Simulation summary

Compound  Space group  Case  Functional  Energy relative to the unstrained structure [meV per atom]  Average in-plane stress (tensile positive) [GPa]
SbSeCl  #12  +3% biaxial strain in the (100) plane, other dimensions held  r²SCAN+rVV10  8.379  1.508